Computed values

a bilayer of SnSSe (Se-Sn-S from the bottom) on SnS2 sliding from AbC AcB to AbC BaC stacking, sites lettered from the bottom, anions in capitals, strained to a common lattice
functional: optB86b-vdW
remark: not checked against measurements; sensitive to the choice of valence shells
Eb in AbC AcB stacking: 20.41 meV Å⁻²
sliding energy barrier per unit cell out of AbC AcB stacking: 20.83 meV per unit cell
sliding barrier per area out of AbC AcB stacking: 1.749 meV Å⁻²
sliding energy barrier per unit cell out of AbC BaC stacking: 17.83 meV per unit cell
maximum lateral shear stress between the layers, starting from AbC AcB stacking: 414 MPa